First-principles data

Calculations on the manganese cobalt fluoride MnCoF6 (R-3, No. 148) with PET-OMat-S (machine-learned potential) (remark: not the ground state) yield a C44 of 50.33 GPa, a polycrystalline Poisson's ratio ν (Hill average) of 0.109, a longitudinal sound velocity vl (polycrystalline) of 4.378 km s⁻¹, a shear sound speed (polycrystalline) of 2.900 km s⁻¹ and an elastic Debye temperature θD of 404.7 K.
With rigid-ion Morse (force field), we obtain for SrCa2O3 (P-3m1) a C44 of 76.60 GPa, a polycrystalline Poisson's ratio ν (Hill average) of 0.269, a longitudinal sound velocity vl (polycrystalline) of 6.605 km s⁻¹, a shear sound speed (polycrystalline) of 3.714 km s⁻¹ and an elastic Debye temperature θD of 502.9 K.
With rigid-ion Morse (force field), we obtain for Sr2SiO4 (I4/mmm, No. 139) a C44 of 51.53 GPa, a polycrystalline Poisson's ratio ν (Hill average) of 0.320, a longitudinal sound velocity vl (polycrystalline) of 6.345 km s⁻¹, a shear sound speed (polycrystalline) of 3.267 km s⁻¹ and an elastic Debye temperature θD of 469.5 K.
With SevenNet-l3i5 (machine-learned potential), we obtain for the barium tantalum fluoride BaTa2F6 (P-31m, No. 162) a C44 of 21.62 GPa, a polycrystalline Poisson's ratio ν (Hill average) of 0.371, a longitudinal sound velocity vl (polycrystalline) of 4.271 km s⁻¹, a shear sound speed (polycrystalline) of 1.933 km s⁻¹ and an elastic Debye temperature θD of 256.5 K.
With DFT (PBEsol), we obtain for In4Al2PSb5 (P3m1) a C44 of 18.85 GPa, a polycrystalline Poisson's ratio ν (Hill average) of 0.296, a HV (empirical estimate) of 3.462 GPa, a longitudinal sound velocity vl (polycrystalline) of 3.928 km s⁻¹, a shear sound speed (polycrystalline) of 2.115 km s⁻¹ and an elastic Debye temperature θD of 223.5 K.
Calculations on FeCo2Pt (P4/mmm) with EAM (force field) yield a C44 of 88.35 GPa, a polycrystalline Poisson's ratio ν (Hill average) of 0.378, a longitudinal sound velocity vl (polycrystalline) of 4.375 km s⁻¹, a shear sound speed (polycrystalline) of 1.936 km s⁻¹ and an elastic Debye temperature θD of 285.2 K.
With MACE-MPA-0 (machine-learned potential), we obtain for the Y-Zr-Zn compound YZrZn6 (P-6m2, No. 187) a C44 of 41.25 GPa, a polycrystalline Poisson's ratio ν (Hill average) of 0.320, a longitudinal sound velocity vl (polycrystalline) of 4.138 km s⁻¹, a shear sound speed (polycrystalline) of 2.128 km s⁻¹ and an elastic Debye temperature θD of 273.0 K.
Calculations on the W-Cu-Pt compound W2CuPt (P4/mmm, No. 123) with DFT (PBEsol) yield a C44 of 148.7 GPa, a Drude plasma energy ħω_p averaged over directions of 6.356 eV, a bare in-plane plasma frequency ωp,ab of 6.621 eV, a free-carrier plasma energy in the c direction of 5.790 eV, a product of resistivity and electron mean free path, averaged over directions of 7.081 10⁻¹⁶ Ω m² and a product of resistivity and electron mean free path in the ab plane of 6.449 10⁻¹⁶ Ω m².
Calculations on the Ba-Bi compound BaBi (P-6m2, No. 187) with DFT-LDA yield a C44 of 18.77 GPa, a polycrystalline Poisson's ratio ν (Hill average) of 0.300, a longitudinal sound velocity vl (polycrystalline) of 2.730 km s⁻¹, a shear sound speed (polycrystalline) of 1.460 km s⁻¹ and an elastic Debye temperature θD of 139.0 K.
Calculations on the Y-Ag compound Y5Ag (P4/mmm, No. 123) with SevenNet-0 (machine-learned potential) yield a C44 of 5.32 GPa, a polycrystalline Poisson's ratio ν (Hill average) of 0.424, a longitudinal sound velocity vl (polycrystalline) of 3.410 km s⁻¹, a shear sound speed (polycrystalline) of 1.236 km s⁻¹ and an elastic Debye temperature θD of 134.5 K.
Calculations on LuTaN2 (P63/mmc) with HSE06 hybrid DFT yield a C44 of 202.2 GPa, a polycrystalline Poisson's ratio ν (Hill average) of 0.208, a longitudinal sound velocity vl (polycrystalline) of 6.296 km s⁻¹, a shear sound speed (polycrystalline) of 3.822 km s⁻¹ and an elastic Debye temperature θD of 556.6 K.
With SevenNet-0+D3(BJ) (machine-learned potential), we obtain for ordered Hf0.25Zr0.75F2 (R3m, No. 160) a C44 of 24.90 GPa and a polycrystalline Poisson's ratio ν (Hill average) of 0.340.
With PET-OMat-S (machine-learned potential), we obtain for the Hf-Sn compound Hf2Sn (P63/mmc, No. 194) a C44 of 38.48 GPa, a polycrystalline Poisson's ratio ν (Hill average) of 0.317, a longitudinal sound velocity vl (polycrystalline) of 3.839 km s⁻¹, a shear sound speed (polycrystalline) of 1.988 km s⁻¹ and an elastic Debye temperature θD of 237.6 K.
Calculations on the manganese ruthenium rhodium germanide MnRuRhGe (F-43m, No. 216) with HSE06 hybrid DFT yield a C44 of 112.5 GPa, a largest atomic spin magnetic moment of 4.117 Bohr magnetons, a polycrystalline Poisson's ratio ν (Hill average) of 0.287, a longitudinal sound velocity vl (polycrystalline) of 5.925 km s⁻¹, a shear sound speed (polycrystalline) of 3.239 km s⁻¹ and an elastic Debye temperature θD of 450.6 K.
Calculations on the Pt-Cu compound Pt3Cu5 (R-3m, No. 166) with DFT (PBEsol) yield a C44 of 62.23 GPa, a polycrystalline Poisson's ratio ν (Hill average) of 0.349, a longitudinal sound velocity vl (polycrystalline) of 4.618 km s⁻¹, a shear sound speed (polycrystalline) of 2.222 km s⁻¹ and an elastic Debye temperature θD of 316.5 K.
With MACE-MPA-0 (machine-learned potential), we obtain for the ruthenium palladium phosphide RuPdP (P4/nmm, No. 129) a C44 of 19.64 GPa and a polycrystalline Poisson's ratio ν (Hill average) of 0.367.
With PET-OMAD-S (machine-learned potential), we obtain for Pt3Pd3Ge2Si (P-6, No. 174) a C44 of 60.79 GPa, a polycrystalline Poisson's ratio ν (Hill average) of 0.383, a longitudinal sound velocity vl (polycrystalline) of 4.342 km s⁻¹, a shear sound speed (polycrystalline) of 1.890 km s⁻¹ and an elastic Debye temperature θD of 258.7 K.
With DFT (PBEsol), we obtain for the Mg-Sc-Co compound MgSc3Co2 (P4/mmm, No. 123) a C44 of 48.62 GPa, a largest atomic spin magnetic moment of 0.584 Bohr magnetons, a polycrystalline Poisson's ratio ν (Hill average) of 0.273, a longitudinal sound velocity vl (polycrystalline) of 5.400 km s⁻¹, a shear sound speed (polycrystalline) of 3.019 km s⁻¹ and an elastic Debye temperature θD of 385.8 K.
With HSE06 hybrid DFT, we obtain for the Ti-Ta compound Ti5Ta (P-62m, No. 189) (remark: doubtful: the cell is unstable against strain in DFT) a C44 of 47.81 GPa, a polycrystalline Poisson's ratio ν (Hill average) of 0.366, a longitudinal sound velocity vl (polycrystalline) of 5.360 km s⁻¹, a shear sound speed (polycrystalline) of 2.461 km s⁻¹ and an elastic Debye temperature θD of 318.6 K.
With MACE-MPA-0 (machine-learned potential), we obtain for CsKO (R3m) (remark: doubtful: it relaxed to a cell whose proportions differ from the given one's by over 8%) a C44 of 1.04 GPa and a polycrystalline Poisson's ratio ν (Hill average) of 0.312.
Calculations on the cadmium aluminum bismuth selenide CdAlBiSe (R3m, No. 160) with DFT (PBEsol) yield a C44 of 16.18 GPa, a polycrystalline Poisson's ratio ν (Hill average) of 0.319, a longitudinal sound velocity vl (polycrystalline) of 3.469 km s⁻¹, a shear sound speed (polycrystalline) of 1.788 km s⁻¹ and an elastic Debye temperature θD of 191.9 K.
Calculations on In3B3AlAs7 (R3m, No. 160) with MACE-MPA-0 (machine-learned potential) yield a C44 of 16.47 GPa, a polycrystalline Poisson's ratio ν (Hill average) of 0.357, a HV (empirical estimate) of 3.135 GPa, a longitudinal sound velocity vl (polycrystalline) of 4.308 km s⁻¹, a shear sound speed (polycrystalline) of 2.034 km s⁻¹ and an elastic Debye temperature θD of 243.4 K.
With PET-OMat-S (machine-learned potential), we obtain for Al4PAs2Sb (P-42m, No. 111) a C44 of 47.20 GPa, a polycrystalline Poisson's ratio ν (Hill average) of 0.262, a HV (empirical estimate) of 5.468 GPa, a longitudinal sound velocity vl (polycrystalline) of 5.670 km s⁻¹, a shear sound speed (polycrystalline) of 3.220 km s⁻¹ and an elastic Debye temperature θD of 367.5 K.
With MACE-MPA-0 (machine-learned potential), we obtain for the potassium barium oxide K2BaO2 (P-3m1, No. 164) a C44 of 18.17 GPa, a polycrystalline Poisson's ratio ν (Hill average) of 0.268, a longitudinal sound velocity vl (polycrystalline) of 3.719 km s⁻¹, a shear sound speed (polycrystalline) of 2.095 km s⁻¹ and an elastic Debye temperature θD of 244.2 K.